First-principles data

When N_{Ga} in wurtzite gallium mononitride (charge -2, spin 1, about C1 symmetry, nucleus: Ga with 4 N at 1.91 to 1.94 Å, 2.72 Å from the atom with the most spin) is calculated with PBEsol on HSE06 geometries (remark: the state is in doubt; the ground state is unsure), the ⁶⁹Ga quadrupolar coupling constant CQ is 22.5 MHz and the integrated spin magnetization in the atom's Voronoi volume is 0.056 electrons.

When the (Al_{Ga} + Mg_{Ga}) complex in beta-gallium sesquioxide (charge +1, spin 1, on the Ga site with 6 O at a mean 2.00 Å and the Ga site with 6 O at a mean 2.00 Å, about C1 symmetry, nucleus: Ga with 4 O at 1.80 to 1.93 Å, 3.63 Å from the atom with the most spin) is calculated with HSE, the ⁶⁹Ga quadrupolar coupling constant CQ is 34.1 MHz, the asymmetry of the EFG tensor is 0.31, the integrated spin magnetization in the atom's Voronoi volume is -0.006 electrons, the l = 0 projected spin population in the atom's PAW sphere is -0.004 electrons, the Np↑ − Np↓ in the atom's PAW sphere is -0.009 electrons and the d-orbital spin population in the atom's PAW sphere is 0.005 electrons.